Simulation summary

One In atom replacing Si at a (6,2) stacking fault (double Shockley type) on the (0001) plane of SiC (P63mc) (4H polytype, Zhdanov numbers counted towards the Si face, charge -1) was studied in HSE06 on r²SCAN geometries (VASP) (remark: not checked against measurements; uncertain by about 0.01 eV from the potential step across the fault), where its segregation energy (on the site nearest the fault plane, negative if bound, from the bulk's hexagonal site, from the side of the polar fault on which the guest's energy is lower) equals 0.223 eV and its segregation energy (on the lowest site near the fault, negative if bound, from the bulk's hexagonal site, from the side of the polar fault on which the guest's energy is lower) equals 0.080 eV. Within r2SCAN, a Si dopant on a N site (SiN) in WN (Pm-3m) (remark: not checked against measurements) is found to have a solution energy (against bulk Si and N2) of 2.63 eV. Within LAK on r²SCAN geometries, InGaZnO4 (R3m) with Ti on 11.1% of the Zn sites (1.4×10²¹ cm⁻³) (crystal with Ga and Zn in separate layers, periodic array of neutral dopants, at the undoped r2SCAN lattice, no spin-orbit coupling) (remark: not checked against measurements) is found to have a mean energy of the third-lowest majority-spin Ti d level in the conduction band (above the valence band edge) of 5.30 eV, a bottom of the third-lowest majority-spin Ti d level in the conduction band (above the valence band edge) of 5.16 eV, a top of the third-lowest majority-spin Ti d level in the conduction band (above the valence band edge) of 5.46 eV, a filling of the third-lowest majority-spin Ti d level in the conduction band of 0.0 % and a share on Ti of the third-lowest majority-spin Ti d level in the conduction band of 61 %. A Ta dopant on a Hf site (TaHf) in ordered Hf0.5Zr0.5O2 (Pc) (an ordered alloy, in its lowest form at each charge) was studied in HSE06 (remark: the supercell may bias an open shell's anisotropy; not checked against measurements), where its transition level above the valence band top at a hydrostatic volume change of -1.5% (0/-1) equals 5.157 eV, its transition level above the valence band top at a hydrostatic volume change of +1.5% (0/-1) equals 5.051 eV, its transition level above the valence band top at -2% biaxial strain in the (001) plane (0/-1) equals 5.192 eV, its transition level above the valence band top at +2% biaxial strain in the (001) plane (0/-1) equals 5.038 eV, its transition level above the valence band top at -1% strain under uniaxial stress along [100] (0/-1) equals 5.085 eV and its transition level above the valence band top at +1% strain under uniaxial stress along [100] (0/-1) equals 5.112 eV. Within DD-RSH-CAM, O on C's site in B4C (Cm) (on the 2a site with 4 B neighbours at a mean 1.56 Å) (remark: this charge state isn't settled) is found to have a distance from the O atom to its nearest neighbour, B (charge +2) of 1.51 Å, a displacement of the O atom from the lattice site (charge +2) of 0.24 Å, a distance from the O atom to its nearest neighbour, B (charge 0) of 1.42 Å, a displacement of the O atom from the lattice site (charge 0) of 0.67 Å, a distance from the O atom to its nearest neighbour, B (charge -1) of 1.42 Å and a displacement of the O atom from the lattice site (charge -1) of 0.68 Å. Within HSE06 on r²SCAN geometries, an H atom (neighbours In at 1.92 Å (which has 4 O), In at 1.97 Å (4 O); nearest O at 2.69 and 2.72 Å) at an O vacancy holding one H (charge +1; as H on metal; the missing O was bonded to 3 In; nearest metals In at 2.2 Å, In at 2.2 Å, In at 3.0 Å, Zn at 3.2 Å and In at 3.7 Å) in low-density amorphous structure of InGaZnO4 at 4.75 grams per cubic centimetre (remark: such values missed their lab check, which had only other elements; a learned potential made the glass) is found to have a quadrupole coupling C_Q of ²H of 0.050 MHz and a field-gradient asymmetry η of 0.29. Within dielectric-dependent r²SCAN hybrid on r²SCAN geometries, interstitial Cl at the Cd core of the 30° Shockley partial in CdTe (F-43m) (Burgers vector 1/6⟨112⟩, line along ⟨110⟩, glide plane (111), core structure: glide set, unreconstructed, one defect per 18.5 Å of line) (remark: the same calculation in r2SCAN missed its lab check in Si; includes the potential of a charged line, which depends on the cell) is found to have a binding energy to the dislocation (positive if they attract, charge -1) of 1.47 eV. Within rev-vdW-DF2, the reaction Me-amd* → CH3NC(CH2)NCH3* + H* on Ru(10-11) (Me-amd: N,N'-dimethylacetamidinate) (remark: not checked against measurements) is found to have a reaction energy (each species adsorbed separately) of -0.18 eV. Bis(ethylcyclopentadienyl)ruthenium adsorbed on a full inhibitor layer of ethanol (bound by EtOH → C2H5O* + ½ H2; 6.7 per nm²) on TiN(100) (clean surface) (1.78 nm² cell) was studied in rev-vdW-DF2//r²SCAN+rVV10 (remark: not checked against measurements), where its molecular adsorption energy (negative if bound) equals -0.55 eV. Within HSE06 ΔSCF on r²SCAN geometries, a N dopant on a S site complexed with interstitial H (N_S–H_i) in 2H-MoS2 (P63/mmc) (2H polytype, at the measured lattice, charge 0, atom: S with 3 Mo at 2.40 to 2.42 Å, 3.2 Å from the defect) (remark: such values missed their lab check, which had only other elements) is found to have a core-level S 2p binding-energy shift (relative to the perfect crystal) of -0.06 eV. Within r2SCAN, the coherent twin boundary on (111) in Ge (Fd-3m) (under 3% tensile strain along the plane's normal, counting the work against that constant stress) is found to have an expansion normal to the fault of 0.003 Å. the gas-phase dissociative ionization e⁻ + Mg(OMe) → Mg + OCH3⁺ (rearranged) + 2 e⁻ was studied in PBE0-D3(BJ)//ωB97X-D3(BJ) (remark: not checked against measurements), where its thermochemical threshold energy at 0 K equals 9.75 eV.